DFT results

crystal	space group	case	theory	remark	result
(100)-oriented AgLiS surface	Cmcm, orthorhombic	slab thickness = 4.5 Å	LDA	-	computed band gap 2.26 eV
(010)-oriented InTe surface	C2/m, monoclinic	slab thickness = 6.7 Å	PBE+D3(BJ)	doubtful: it includes the strain energy of another functional's geometry	surface energy 0.60 J/m2
In3SbAs2	Cmc21, orthorhombic	-	BLYP+D3(BJ)	-	formation energy -0.16 eV/atom
CSi5	P-6m2	neutral Si-on-C antisite, 36-atom cell, C-rich	PET-OMat-S (machine-learned potential)	-	formation energy -1.94 eV